Ca2NiN2 [I4/mmm, #139] by DFT-HSE06 → calculated minimum direct band gap 2.72 eV
FeMoO4 (ferrous molybdate) [P2/c, #13] by DFT-HSE06 → calculated minimum direct band gap 1.54 eV
Na2MnCl6 [R-3, #148] by r²SCAN+U+rVV10 → calculated minimum direct band gap 1.47 eV
Rb3Ag2CaF9 [P-3m1, #164] by DFT-r2SCAN → calculated minimum direct band gap 0.32 eV